Crystal & System & Method & Remark & Electron-impact total ionization cross section (TICS) at 10 eV [Å²] & Electron-impact total ionization cross section (TICS) at 12 eV [Å²] & Electron-impact total ionization cross section (TICS) at 15 eV [Å²] & Electron-impact total ionization cross section (TICS) at 20 eV [Å²] & Electron-impact total ionization cross section (TICS) at 30 eV [Å²] & Electron-impact total ionization cross section (TICS) at 50 eV [Å²] \\
\hline
gaseous Mg(EtCp)F & name: (ethylcyclopentadienyl)fluoromagnesium & binary-encounter-Bethe (BEB) theory on G0W0 levels//ωB97X-D3(BJ) & not checked against measurements & 0.357 & 1.07 & 2.98 & 7.41 & 14.0 & 19.4 \\